{"compound": "CaYNiFeO6", "space_group": "Pc, #7", "method": "r²SCAN+U", "incompressibility [GPa]": 173}
{"compound": "NaLi2Ti3H3F18", "space_group": "P1, #1", "method": "r²SCAN", "incompressibility [GPa]": 13}
{"compound": "Sc2MnB2", "space_group": "P4/mbm, #127", "method": "r²SCAN", "incompressibility [GPa]": 117}
{"compound": "Ba2Mn3ZnGe4", "space_group": "P4/nmm", "method": "r²SCAN", "incompressibility [GPa]": 58}